Simulation summary

| compound | case | functional | remark | electron-impact total ionization cross section (TICS) at 70 eV [Å²] | electron-impact total ionization cross section (TICS) at 100 eV [Å²] | electron-impact total ionization cross section (TICS) at 200 eV [Å²] | electron-impact total ionization cross section (TICS) at 500 eV [Å²] | electron-impact total ionization cross section (TICS) at 1000 eV [Å²] |
|---|---|---|---|---|---|---|---|---|
| gaseous InMe2(SiMe3) | name: dimethyl(trimethylsilyl)indium | binary-encounter-Bethe (BEB) theory on G0W0 levels//ωB97X-D3(BJ) | not checked against measurements | 25.1 | 24.0 | 18.8 | 10.9 | 6.63 |
| gaseous Zn(acac)2 | name: bis(acetylacetonato)zinc | binary-encounter-Bethe (BEB) theory on G0W0 levels//ωB97X-D3(BJ) | not checked against measurements | 32.6 | 32.8 | 27.7 | 17.3 | 10.8 |
| gaseous ScCp2(SH) | name: bis(cyclopentadienyl)(sulfanyl)scandium | binary-encounter-Bethe (BEB) theory on G0W0 levels//ωB97X-D3(BJ) | not checked against measurements | 32.5 | 31.1 | 24.2 | 14.0 | 8.43 |
| gaseous ZrMe4 | name: tetramethylzirconium | binary-encounter-Bethe (BEB) theory on G0W0 levels//ωB97X-D3(BJ) | not checked against measurements | 19.2 | 18.4 | 14.2 | 8.16 | 4.91 |
| gaseous SeH(NHMe) | name: hydrido(methylamido)selenium | binary-encounter-Bethe (BEB) theory on G0W0 levels//ωB97X-D3(BJ) | not checked against measurements | 10.4 | 9.94 | 7.65 | 4.38 | 2.63 |
| gaseous Te2 | name: ditellurium | binary-encounter-Bethe (BEB) theory on G0W0 levels//ωB97X-D3(BJ) | not checked against measurements | 11.3 | 9.99 | 6.97 | 3.71 | 2.16 |
| gaseous VCl3(NiPr2) | name: trichloro(diisopropylamido)vanadium | binary-encounter-Bethe (BEB) theory on G0W0 levels//ωB97X-D3(BJ) | not checked against measurements | 33.1 | 32.1 | 25.4 | 14.9 | 9.00 |
| gaseous PtCl2(cod) | name: dichloro(1,5-cyclooctadiene)platinum | binary-encounter-Bethe (BEB) theory on G0W0 levels//ωB97X-D3(BJ) | not checked against measurements | 34.8 | 33.6 | 26.4 | 15.4 | 9.28 |